Ir (space group Fm-3m, no. 225), randomly located nitrogen interstitial defects (N_i), concentration of 5.8 per 100 host sites, no thermal vibrations, isotropic average | r2SCAN + Kubo-Greenwood on PBEsol geometries (remark: not checked against measurements) | electrical resistivity in the T → 0 limit 24.2 uOhm cm | residual resistivity per unit defect concentration 4.2 μΩ cm per % of sites
NiAl (space group Pm-3m, no. 221), randomly located hydrogen interstitial defects (H_i), concentration of 2.8 per 100 host sites, no thermal vibrations, isotropic average | LDA + Kubo-Greenwood on PBEsol geometries (remark: not checked against measurements) | electrical resistivity in the T → 0 limit 4.3 uOhm cm | residual resistivity per unit defect concentration 1.5 μΩ cm per % of sites
Cu (space group Fm-3m, no. 225), random distribution of Al on the Cu sublattice, concentration of 12.0 per 100 host sites, no thermal vibrations, isotropic average | r2SCAN + Kubo-Greenwood on PBEsol geometries (remark: not checked against measurements) | electrical resistivity in the T → 0 limit 9.3 uOhm cm | residual resistivity per unit defect concentration 0.77 μΩ cm per % of sites
W2N (space group I41/amd, no. 141), random distribution of Cl on the N sublattice, 12.0 defects per 100 lattice sites, i.e. 36% of the N sublattice, static lattice, directionally averaged | r2SCAN + Kubo-Greenwood on PBEsol geometries (remark: not checked against measurements; the lattice partly rebuilt itself on relaxing; a cell changed shape, which a film might not allow; not fully relaxed) | electrical resistivity in the T → 0 limit 202 uOhm cm | residual resistivity per unit defect concentration 17 μΩ cm per % of sites
ZrSi2 (space group Cmcm, no. 63), random distribution of Si on the Zr sublattice, 2.9 defects per 100 lattice sites, i.e. 9% of the Zr sublattice, static lattice, directionally averaged | r2SCAN + Kubo-Greenwood on PBEsol geometries (remark: not checked against measurements; many defects may have changed form on relaxing) | electrical resistivity in the T → 0 limit 104 uOhm cm | residual resistivity per unit defect concentration 35 μΩ cm per % of sites
IrSi (space group Pnma), antisite disorder, long-range order parameter 0.50, where 1 is ordered and 0 random, atoms at rest, averaged over directions | r2SCAN + Kubo-Greenwood on PBEsol geometries (remark: not checked against measurements; the true value may be far higher, owing to localization; part may come from the host's own distortion; the lattice partly rebuilt itself on relaxing; a cell changed shape, which a film might not allow; not fully relaxed) | electrical resistivity in the T → 0 limit 325 uOhm cm
Al (space group Fm-3m, no. 225), randomly located hydrogen interstitial defects (H_i), concentration of 5.8 per 100 host sites, no thermal vibrations, isotropic average | PBEsol + Kubo-Greenwood (remark: not checked against measurements) | electrical resistivity in the T → 0 limit 4.2 uOhm cm | residual resistivity per unit defect concentration 0.73 μΩ cm per % of sites
TaSi2 (space group P6222), randomly placed interstitial O atoms, 3.2 per 100 lattice sites, atoms at rest, averaged over directions | PBEsol + Kubo-Greenwood (remark: not checked against measurements; the interstitials may not be on their most stable site; another site could change it twofold or more) | electrical resistivity in the T → 0 limit 119 uOhm cm | residual resistivity per unit defect concentration 37 μΩ cm per % of sites
Ni2Si (space group Pnma), randomly placed Si vacancies, 6.2 per 100 lattice sites, or 19% of the Si sites, atoms at rest, averaged over directions | LDA + Kubo-Greenwood on PBEsol geometries (remark: not checked against measurements) | electrical resistivity in the T → 0 limit 96.3 uOhm cm | residual resistivity per unit defect concentration 15 μΩ cm per % of sites
TaC (space group Fm-3m), randomly placed O atoms on C sites, 5.8 per 100 lattice sites, or 12% of the C sites, atoms at rest, averaged over directions | r2SCAN + Kubo-Greenwood on PBEsol geometries (remark: not checked against measurements) | electrical resistivity in the T → 0 limit 48.7 uOhm cm | residual resistivity per unit defect concentration 8.4 μΩ cm per % of sites
RuAl (space group Pm-3m, no. 221), randomly located oxygen interstitial defects (O_i), concentration of 11.8 per 100 host sites, no thermal vibrations, isotropic average | r2SCAN + Kubo-Greenwood on PBEsol geometries (remark: not checked against measurements; over 15% unsure, as the sampled cells differ) | electrical resistivity in the T → 0 limit 180 uOhm cm | residual resistivity per unit defect concentration 15 μΩ cm per % of sites
Al2Ca (space group Fd-3m), antisite disorder, long-range order parameter 0.76, where 1 is ordered and 0 random, atoms at rest, averaged over directions | PBEsol + Kubo-Greenwood (remark: not checked against measurements) | electrical resistivity in the T → 0 limit 82.4 uOhm cm
Mo (space group Im-3m, no. 229), randomly located carbon interstitial defects (C_i), concentration of 12.0 per 100 host sites, no thermal vibrations, isotropic average | PBEsol + Kubo-Greenwood (remark: not checked against measurements) | electrical resistivity in the T → 0 limit 56.4 uOhm cm | residual resistivity per unit defect concentration 4.7 μΩ cm per % of sites
TaN (space group P-6m2, no. 187), random distribution of H on the N sublattice, 2.9 defects per 100 lattice sites, i.e. 6% of the N sublattice, static lattice, directionally averaged | PBEsol + Kubo-Greenwood (remark: not checked against measurements; unreliable and perhaps mostly an artifact, as the method gives even the perfect crystal a sizable resistivity; the host has few or slow carriers, so it may be off severalfold) | electrical resistivity in the T → 0 limit 522 uOhm cm | residual resistivity per unit defect concentration 180 μΩ cm per % of sites
MoSi2 (space group I4/mmm, no. 139), randomly located oxygen interstitial defects (O_i), concentration of 5.8 per 100 host sites, no thermal vibrations, isotropic average | LDA + Kubo-Greenwood on PBEsol geometries (remark: not checked against measurements; the extrapolation to zero broadening is over 20% unsure; the cells have too few levels near the Fermi level for a sure extrapolation; the true value may be far higher, owing to localization; the host has few or slow carriers, so it may be off severalfold) | electrical resistivity in the T → 0 limit 425 uOhm cm | residual resistivity per unit defect concentration 73 μΩ cm per % of sites
HfN (space group Fm-3m), randomly placed Cl atoms on N sites, 12.0 per 100 lattice sites, or 24% of the N sites, atoms at rest, averaged over directions | LDA + Kubo-Greenwood on PBEsol geometries (remark: not checked against measurements; over 15% unsure, as the sampled cells differ; the lattice partly rebuilt itself on relaxing; a cell changed shape, which a film might not allow; not fully relaxed) | electrical resistivity in the T → 0 limit 103 uOhm cm | residual resistivity per unit defect concentration 8.6 μΩ cm per % of sites
Al3Sc (space group Pm-3m), randomly placed interstitial H atoms, 2.9 per 100 lattice sites, begun on the site that a learned potential chose, atoms at rest, averaged over directions | LDA + Kubo-Greenwood on PBEsol geometries (remark: not checked against measurements; the interstitials may not be on their most stable site; another site could change it twofold or more) | electrical resistivity in the T → 0 limit 10.2 uOhm cm | residual resistivity per unit defect concentration 3.5 μΩ cm per % of sites
structurally amorphous Mo80O20, melt-quenched, static structure | PBEsol + Kubo-Greenwood (remark: the same calculation in r2SCAN missed its lab check on glasses; a learned potential made the glass) | resistivity at 0 K 135 uOhm cm
Al3Zr (space group I4/mmm, no. 139), randomly located oxygen interstitial defects (O_i), Al3Zr-type structure, defect concentration 2.9 per 100 sites of the host lattice, static atoms, direction-averaged | r2SCAN + Kubo-Greenwood on PBEsol geometries (remark: not checked against measurements) | electrical resistivity in the T → 0 limit 84.0 uOhm cm | residual resistivity per unit defect concentration 29 μΩ cm per % of sites
NiSi (space group Pnma, no. 62), random distribution of Ge on the Si sublattice, 12.0 defects per 100 lattice sites, i.e. 24% of the Si sublattice, static lattice, directionally averaged | PBEsol + Kubo-Greenwood (remark: not checked against measurements; the extrapolation to zero broadening is over 20% unsure; may be somewhat high, as the method gives the perfect crystal a resistivity too) | electrical resistivity in the T → 0 limit 5.1 uOhm cm | residual resistivity per unit defect concentration 0.43 μΩ cm per % of sites
TiC (space group Fm-3m, no. 225), random distribution of carbon vacancies, 5.8 defects per 100 lattice sites, i.e. 12% of the C sublattice, static lattice, directionally averaged | PBEsol + Kubo-Greenwood (remark: not checked against measurements) | electrical resistivity in the T → 0 limit 201 uOhm cm | residual resistivity per unit defect concentration 35 μΩ cm per % of sites
ZrN (space group Fm-3m, no. 225), random distribution of C on the N sublattice, 5.8 defects per 100 lattice sites, i.e. 12% of the N sublattice, static lattice, directionally averaged | PBEsol + Kubo-Greenwood (remark: not checked against measurements) | electrical resistivity in the T → 0 limit 3.3 uOhm cm | residual resistivity per unit defect concentration 0.57 μΩ cm per % of sites
NiSi2 (space group Fm-3m), randomly placed B atoms on Si sites, 2.9 per 100 lattice sites, or 4% of the Si sites, atoms at rest, averaged over directions | LDA + Kubo-Greenwood on PBEsol geometries (remark: not checked against measurements; over 15% unsure, as the sampled cells differ; the extrapolation to zero broadening is over 20% unsure; may be somewhat high, as the method gives the perfect crystal a resistivity too) | electrical resistivity in the T → 0 limit 4.7 uOhm cm | residual resistivity per unit defect concentration 1.6 μΩ cm per % of sites
structurally amorphous Mo65Al35, melt-quenched, static structure | r2SCAN + Kubo-Greenwood on PBEsol geometries (remark: this method missed its lab check on glasses; a learned potential made the glass) | resistivity at 0 K 161 uOhm cm
structurally amorphous Ru45Ta30C25, melt-quenched, static structure | PBEsol + Kubo-Greenwood (remark: the same calculation in r2SCAN missed its lab check on glasses; a learned potential made the glass) | resistivity at 0 K 176 uOhm cm
OsAl (space group Pm-3m, no. 221), random distribution of aluminum vacancies, 6.1 defects per 100 lattice sites, i.e. 12% of the Al sublattice, static lattice, directionally averaged | r2SCAN + Kubo-Greenwood on PBEsol geometries (remark: not checked against measurements; spin-orbit coupling, which is left out, would probably raise it) | electrical resistivity in the T → 0 limit 45.5 uOhm cm | residual resistivity per unit defect concentration 7.4 μΩ cm per % of sites
structurally amorphous Co80Si20, melt-quenched, begun with parallel moments, atoms at rest, two spin channels in parallel | LDA + Kubo-Greenwood on PBEsol geometries (remark: the same calculation in PBEsol missed its lab check on glasses; spin mixing could raise it; a learned potential made the glass) | resistivity at 0 K 97.3 uOhm cm
Al3Ti (space group I4/mmm, no. 139), random distribution of aluminum vacancies, D0₂₂ structure, 12.0 defects per 100 lattice sites, i.e. 16% of the Al sublattice, static lattice, directionally averaged | PBEsol + Kubo-Greenwood (remark: not checked against measurements; the lattice partly rebuilt itself on relaxing; a cell changed shape, which a film might not allow; not fully relaxed) | electrical resistivity in the T → 0 limit 147 uOhm cm | residual resistivity per unit defect concentration 12 μΩ cm per % of sites
CuAl2 (space group I4/mcm, no. 140), random distribution of aluminum vacancies, 6.2 defects per 100 lattice sites, i.e. 9% of the Al sublattice, static lattice, directionally averaged | PBEsol + Kubo-Greenwood (remark: not checked against measurements) | electrical resistivity in the T → 0 limit 25.5 uOhm cm | residual resistivity per unit defect concentration 4.1 μΩ cm per % of sites
PdSi (space group Pnma, no. 62), random distribution of Si on the Pd sublattice, 6.2 defects per 100 lattice sites, i.e. 12% of the Pd sublattice, static lattice, directionally averaged | LDA + Kubo-Greenwood on PBEsol geometries (remark: not checked against measurements; a cell changed shape, which a film might not allow) | electrical resistivity in the T → 0 limit 106 uOhm cm | residual resistivity per unit defect concentration 17 μΩ cm per % of sites
Al3Nb (space group I4/mmm), randomly placed Al vacancies, D022 structure, 6.2 per 100 lattice sites, or 8% of the Al sites, atoms at rest, averaged over directions | PBEsol + Kubo-Greenwood (remark: not checked against measurements; unreliable and perhaps mostly an artifact, as the method gives even the perfect crystal a sizable resistivity; the host has few or slow carriers, so it may be off severalfold) | electrical resistivity in the T → 0 limit 155 uOhm cm | residual resistivity per unit defect concentration 25 μΩ cm per % of sites
Co (space group P63/mmc), randomly placed Si atoms on Co sites, 3.1 per 100 lattice sites, begun with parallel moments, atoms at rest, averaged over directions, two spin channels in parallel | PBEsol + Kubo-Greenwood (remark: not checked against measurements; the extrapolation to zero broadening is over 20% unsure; spin mixing could raise it; functionals differ widely on it) | electrical resistivity in the T → 0 limit 12.2 uOhm cm | residual resistivity per unit defect concentration 3.9 μΩ cm per % of sites